1. RhScGe (space group P-62m, hexagonal): DFT (r2SCAN) volume 16.4 Å³ per atom